According to vdW-DF2, antiperovskite Sr<sub>3</sub>PbO (+2% biaxial strain in the (110) plane) has a lowest zone-center optical phonon frequency (negative if imaginary) of 50.37 cm^-1.
According to GGA-PBEsol, CrIr<sub>3</sub> [Pm-3m] (-1.5% biaxial strain in the (110) plane) has a lowest zone-center optical phonon frequency (negative if imaginary) of 122.3 cm^-1.
According to HSE06+D3, alpha-magnesium chloride has a lowest zone-center optical phonon frequency (negative if imaginary) of 156.8 cm^-1.
According to GGA-PBEsol, Ti<sub>3</sub>MoAl<sub>2</sub> [P-3m1] has a lowest zone-center optical phonon frequency (negative if imaginary) of 141.1 cm^-1.
At the GGA-PBEsol level, ordered ZnS<sub>0.4</sub>Te<sub>0.6</sub> [I-4m2] shows a lowest zone-center optical phonon frequency (negative if imaginary) of 43.61 cm^-1.
According to GGA-PBEsol, ordered AgIn<sub>0.5</sub>Al<sub>0.5</sub>SSe [P1] has a lowest zone-center optical phonon frequency (negative if imaginary) of 28.27 cm^-1.
According to non-SCC DFTB (tight binding), w-boron nitride (+1.12% shear strain between [1-100] and [11-20]) has a lowest zone-center optical phonon frequency (negative if imaginary) of 461.5 cm^-1.
At the PBE0-1/3+SOC level, Ba2MgCl6 [P-62m] shows a lowest zone-center optical phonon frequency (negative if imaginary) of -45.56 cm^-1.
At the MACE-MPA-0 (machine-learned potential) level, ordered PbSnS<sub>1.5</sub>Se<sub>0.5</sub> [R-3m] (-4.5% uniaxial strain along [0001], other dimensions held) shows a lowest zone-center optical phonon frequency (negative if imaginary) of 40.25 cm^-1.
According to GGA-PBEsol, BaNaMg2In2 [P-3m1] has a lowest zone-center optical phonon frequency (negative if imaginary) of 56.41 cm^-1, a phonon contribution to the basal-plane electrical resistivity at 300 K of 46.15 μΩ cm, a 300 K lattice-scattering resistivity along c of 101.0 μΩ cm, an electron-phonon mass enhancement parameter λ of 0.651 and an electron mean free path at 300 K of 3.749 nm.
In the lab, Pd2Si (P-62m) shows a resistivity of 13.73 μΩ cm (single crystal, along c, 293 K). According to GGA-PBEsol, Pd2Si [P4/nmm] has a lowest zone-center optical phonon frequency (negative if imaginary) of 72.62 cm^-1, a 300 K lattice-scattering resistivity along c of 21.79 μΩ cm, an electron-phonon mass enhancement parameter λ of 0.204 and an electron mean free path at 300 K of 16.81 nm.
At the r²SCAN level, TaMo4 [I4/m] (+3.6% biaxial strain in the (001) plane) shows a lowest zone-center optical phonon frequency (negative if imaginary) of 140.1 cm^-1.